DFT results

Within PBEsol, Nb12SeS3 [Fm-3] (remark: doubtful: the cell and its end members may not have kept one structure) is found to have an energy of mixing from Nb3S and Nb3Se in the Pm-3n structure of 3.335 meV/atom.